anatase TiO2 (I41/amd), N on O's site next to N on O's site, charge +1, spin 1/2, about Cs symmetry, nucleus: Ti with 4 O at 1.84 to 1.93 Å and 2 N at 1.90 to 2.23 Å, 2.23 Å from the atom with the most spin
functional: PBEsol on HSE06 geometries
remark: this charge is never the stable one
atomic spin population (Voronoi partitioning): 0.019 electrons

H-terminated Si(001)-(2×1) under −3.0% biaxial strain, neutral Bi atom on Si's site, calculated in a cell of 2.22 square nanometers
functional: r2SCAN+rVV10
remark: the dopant has lost some of that site's bonds
mean length of the Bi atom's bonds to the host (in the top atomic layer): 2.66 Å

oxidative addition of H2S to Rh(acac)(CO) to form RhH(acac)(SH)(CO) in the gas phase, acac: acetylacetonate
functional: r2SCAN-D4//ωB97X-D3(BJ)
remark: the same calculation in ωB97M-V missed its lab check on activation energies
Δ‡H at 298 K (singlet PES, referenced to separated reactants): -132.6 kJ/mol

bare, unpassivated (001) surface of the C54 polymorph of TiSi2, Cl atom (in Cl3Mo; bonded to Mo) of reacted MoCl5 (split into Cl3Mo (on Si and Ti) and 2 × Cl (on Ti)), surface coverage 0.64 nm⁻²
functional: r2SCAN ΔSCF on r2SCAN+rVV10 geometries
remark: its lab check passed, but had no case like this; the thin slab distorts; the surface is metastable, as it has a lower form; may be in another magnetic state; other products may be lower
E_B(Cl 2p3/2) (E_F = 0, calibrated to one experimental line): 197.25 eV

clean rutile SnO2(110), ordered monolayer of the phosphonic acid C12H27O3P (R-PO(OH)2 → RPO3H* + H*, R = dodecyl, H* on a surface anion), Γ = 2.33 molecules nm⁻², 1/cell
functional: rev-vdW-DF2
remark: sensitive to the slab's thickness; protons moved, so the layer isn't quite the equation's product
number of gauche torsions along the tails, N_g: 0 per cell
avg. no. of bonds to substrate: 2 per molecule
average length of the bonds between the molecule's oxygen and surface tin: 2.06 angstrom

tetragonal Ti2CN (#141), oxygen trapped by the nitrogen vacancy, nearest neighbors of O: 6 Ti
functional: RPBE on rescaled r2SCAN geometries
remark: not checked against measurements; the lowest interstitial has a host atom off its site, which may take a high barrier to reach; in the undisturbed crystal it would dissolve less, bind to vacancies much more strongly and perhaps move faster
binding energy E_b between the vacancy and the O interstitial (zero-point vibrations omitted, positive if binding is favourable): 4.84 eV
O–vacancy binding energy (relative to interstitial O, positive for attraction, with r2SCAN ZPE correction): 4.84 eV

the reaction HCHO* → HCO* + H* on Ir(111) precovered with 7.8 CO per nm², 1.03 nm² cell
functional: harmonic transition-state theory on rev-vdW-DF2
remark: this method missed its lab check on clean surfaces' barriers; the layer rearranges into a higher form than its reference, and a lower one may exist; any barrier to entering the layer is left out; the saddle is mainly another motion than the bond's breaking
log10 of the reactive sticking coefficient at 300 °C, neglecting site blocking by the layer: -0.4

monoclinic HfO2 (#14), Sc_Hf-In_Hf complex, charge -1, spin 1/2, about C1 symmetry, nucleus: Hf with 7 O at 2.02 to 2.28 Å, 4.63 Å from the atom with the most spin
functional: r2SCAN on HSE06 geometries
remark: a lower, rearranged state exists; the isotropic part lacks core polarization
¹⁷⁷Hf isotropic hyperfine parameter a_iso: 9.19 MHz
¹⁷⁷Hf dipolar HFC A_dip (A∥ = A_iso + 2A_dip): 0.97 MHz

hexagonal TaN (#189), migration of the Be interstitial
functional: optB86b-vdW on r2SCAN geometries
remark: not checked against measurements; may not be converged with the cell's size
formation energy of the highest transition state for Be migration, referenced to bulk Be: 5.59 eV

Ge (Fd-3m) substitutionally doped with 1.4×10²¹ cm⁻³ Be (3.12 at.%), periodic arrangement of neutral dopant atoms, undoped bulk r2SCAN cell dimensions, without spin-orbit coupling, E_CBM evaluated at L
functional: HSE06 on r2SCAN geometries
remark: this method missed its lab check
Burstein–Moss shift of the undoped host at the same hole concentration in the rigid-band approximation: 1.288 eV
optical hole mass with E_F shifted rigidly in the undoped host bands to give the same hole count: 0.357 mₑ
bare plasma frequency ω_p of the pristine host under rigid-band p-type doping to the same carrier density: 3.25 eV

(0001) face of beta-Si3N4 bearing 6.0 NH2 and 6.0 NH species per square nanometre, C atom (in a molecule with no bond to the surface; bonded to O and 3 C; C-O 1.43 Å, C-C 1.52 to 1.53 Å; one of 3 alike) of intact adsorbed Hf(OtBu)4, surface coverage 0.67 nm⁻²
functional: HSE06 ΔSCF on r2SCAN+rVV10 geometries
remark: not checked against measurements
core-level C 1s binding-energy shift (relative to C bonded to O and 3 C in gaseous Hf(OtBu)4): -0.68 eV

MgZnO2 (Pmc21) with Sb on 6.25% of the Zn sites (1.3×10²¹ cm⁻³), ordered alloy, periodic array of neutral dopants, at the undoped r2SCAN lattice, site symmetry m, no spin-orbit coupling
functional: HSE06 on r2SCAN geometries
remark: this method missed its lab check; another form is close in energy, and other methods may prefer it; the mass is rough, as the band is strongly mixed
optical effective mass of electrons m*_opt: 0.618 mₑ
unscreened plasma frequency: 1.72 eV